PBEsol + Landauer transport predicts that F-decorated Σ7 (21-30)[0001] STGB of HCP Ru (on Ru sites, solute coverage 1.64 atoms/nm²) (remark: the same calculation in r2SCAN missed its lab check on pure metals' clean boundaries) has a solute contribution to the specific grain boundary resistance of 0.074 fΩ m², a specific resistance (resistance × area) of 0.654 fΩ m², an average electron reflection coefficient of 48.9 % and a G/A (Landauer) of 0.7466 ×10¹⁵ S/m².